Computed values

aqueous TaO(OH)2-OTaO(OH)2 + HF2⁻ reaction (Ta–O cleavage, Ta2O5 cluster model), explicit solvation by 6 further H2O, 1 mol dm⁻³ etchant, mechanism in which the metal first coordinates the new ligand | ωB97M-V/SMD//B3LYP-D4 (remark: this method missed its lab check; includes the metal's uptake of water; the metal may hold too few waters; forms with a further bridge, which can be much lower, were left out) | electronic energy of the third intermediate relative to the separated reactants (with the bond whole and a new group other than water on the metal): -216.1 kJ/mol | electronic energy of the product complex relative to the separated reactants: -209.9 kJ/mol
H3PO4-mediated Y–O bond scission in the Y2O3 model cluster YCl2(H2O)-OY(OH)2(H2O) in water, explicit solvation by 3 further H2O, 1 mol dm⁻³ etchant, mechanism in which the metal first coordinates the new ligand | ωB97M-V/SMD//B3LYP-D4 (remark: this method missed its lab check; includes the metal's uptake of water; the metal may hold too few waters; forms with a further bridge, which can be much lower, were left out) | electronic energy of the third intermediate relative to the separated reactants (with the bond whole and a new group other than water on the metal): -235.1 kJ/mol | electronic energy of the fourth transition state relative to the separated reactants (Y-O breaks): -227.6 kJ/mol